Simulation summary

Task: estimate the DFT (r2SCAN) result for an ordered substitutional alloy with B occupying 1/8 of the Ga sites in GaAs [F-43m, cubic] (neutral Ga7BAs8 cell of symmetry F-43m, in tension along [111], other stresses relaxed).
Answer: smallest boron–arsenic separation at maximum stress between atoms that were neighbours at zero strain 2.17 Å, max. B-As interatomic distance at max. stress (zero-strain neighbor list) 2.62 Å, smallest gallium–arsenic separation at maximum stress between atoms that were neighbours at zero strain 2.43 Å and max. Ga-As interatomic distance at max. stress (zero-strain neighbor list) 2.65 Å